| formula | symmetry | case | method | remark | defect formation energy [eV] |
|---|---|---|---|---|---|
| W7Mo | P-4m2 | neutral W-on-Mo antisite, 32-atom cell, Mo-rich | DFT (LDA) | doubtful: it includes the strain energy of another functional's geometry | -0.13 |
| ordered WS0.5Se1.5 | P3m1 | neutral V(Se) (site 2 of 3), 24-atom supercell, referenced to the pure elements | DFT-PBE | doubtful: it includes the strain energy of another functional's geometry | 2.61 |
| ordered Ge0.1Si0.9 | Cm | neutral V(Si) (site 5 of 9), Si-rich environment, 30 atoms per supercell | DFT-PBEsol | doubtful | 3.34 |
| Pb2TiSnO6 | I4mm | neutral V(Pb), 30-atom supercell, referenced to the pure elements | MACE-MPA-0 (machine-learned potential) | - | 3.80 |